According to rev-vdW-DF2, TaCl5 adsorbed on bare W(110) (coverage 0.88 per nm², intact) (remark: partly dissociated, with a bond stretched by over 18%; at best metastable, as a reacted form is lower in r2SCAN+rVV10) has a shortest bond from adsorbate Ta to surface W of 2.60 Å.